Formula; Space group; System; Method; Average DOS within approximately ±0.4 eV of the Fermi level [states/eV per atom]
ordered Sn₀.₅Ge₀.₅; Cm, No. 8; P_Ge defect (site 1 of 5), site fraction 1/15; PBEsol; 0.218
fcc Al; -; Cᵢ⁰ defect, 36-atom host supercell; r2SCAN; 0.381